Calculated properties

Q: What does r2SCAN give for WBO<sub>4</sub> [I4<sub>1</sub>/amd, tetragonal]?
A: The magnetization M is 0.00 μB/atom.